Simulation summary

Q: What does rev-vdW-DF2 give for solid Fe(C5H4F)2 (C5H4F has SMILES Fc1cc[cH-]c1) (crystal of discrete molecules packed in P21/c, 4 f.u. in the primitive cell)?
A: The density is 1.888 g/cm³, the lattice constant along the unique axis is 10.643 Å and the lowest optical phonon wavenumber at Γ is 37 cm-1.